Relaxed structures from a DFT study of the aqueous cleavage of the Si-O bond of SiH(OH)2-OSiH3 (a cluster model of hydrogen silsesquioxane) by HF with H3O⁺; 3 further explicit waters, its parts already together

They can include metastable forms and fragments. Learned potentials proposed many of the starting structures.

The reactants' complex (1 F, 16 H, 7 O and 2 Si atoms, charge +1, singlet), relaxed in B3LYP-D4 in a continuum of water:
26
pbc="F F F"
O 1.457 -0.039 1.471
Si 2.045 1.192 0.594
O 0.785 2.261 0.374
O 2.595 0.724 -0.863
Si 2.352 -0.029 -2.31
F -2.479 0.481 2.349
O -1.697 1.533 0.186
O -0.171 -1.812 0.272
O -1.621 -0.374 -1.574
O -1.823 -1.784 2.35
H 0.876 -0.717 1.033
H 3.132 1.838 1.338
H 0.93 3.056 -0.166
H 3.462 0.347 -3.213
H 2.335 -1.497 -2.108
H 1.058 0.406 -2.891
H -1.186 -1.893 1.584
H -2.005 1.126 1.063
H -1.709 0.801 -0.523
H -2.485 -0.731 -1.841
H -0.656 -1.395 -0.479
H 0.215 -2.634 -0.069
H -1.178 -0.113 -2.399
H -0.733 1.832 0.289
H -1.326 -2.005 3.155
H -2.17 -0.573 2.377
